Calculated properties

crystal, space group, case, functional, result
EuCu2Ga2, P4/nmm, -, HSE06, calculated bandgap 0.00 eV
MgZn4Se4Te(010) slab, Cm, 6.1 Å thin film, r2SCAN, E_vac − E_CBM 3.35 eV
CaCu7O12, Im-3, "neutral H interstitial, 40-atom host supercell", r2SCAN, maximum host-atom displacement Δr_max 0.152 Å
AuInBi, P3m1, "Ga replacing In (site 1 of 3), 1 of 12 replaced", r2SCAN, lattice parameter a 4.645 Å; lattice parameter c 12.65 Å; average of the 10 shortest interatomic distances from the doping site 3.175 Å; relative change in volume per atom -0.505 %
Hf2Zr2TiN5(110) slab, I4mm, 6.7 Å thin film, vdW-DF-cx, density of states within about 0.2 eV of the Fermi energy 0.352 states/eV per atom
Sr2PdO4(010) slab, Pbam, 4.9 Å thin film, r2SCAN+D3(BJ)-ATM, E_vac − E_CBM 2.82 eV
FrHO, Cmc21, -, HSE12s, calculated bandgap 4.59 eV
SrMgHfPt2, I-4m2, "(100) surface, 6.5 Å film", r2SCAN, density of states within about 0.2 eV of the Fermi energy 0.466 states/eV per atom
Zr3O2, -, "(10-11) film, about 12 Å thick, with Ti for the outermost Zr", HSE06, maximum atom-resolved spin moment 0.652 μB
CaMg2Rh, Cmcm, "neutral Mg monovacancy, 32-atom host supercell", HISS, density of states within about 0.4 eV of the Fermi energy 0.382 states/eV per atom
Heusler TaCo2Al, -, "Cd replacing Al, 1 of 8 replaced", SCAN+rVV10, density of states within about 0.4 eV of the Fermi energy 0.249 states/eV per atom; net magnetic moment of the simulation cell (spin only) 15 μB; maximum atom-resolved spin moment 1.122 μB
SrZnGa(010) slab, Imm2, 11.3 Å thin film, PET-MAD-S 1.6 (machine-learned potential), surface energy per unit area 0.85 J/m^2